{"compound": "Hf at the (10-12)[1-210] symmetric tilt grain boundary of hcp Ru", "system": "solute on the Ru site 2.9 Å away from the interface plane, boundary area of 0.69 nm² per solute atom", "method": "DFT-r2SCAN", "remark": "this method missed its lab check", "segregation energy from a substitutional site in bulk Ru (negative if bound) [eV]": -0.16}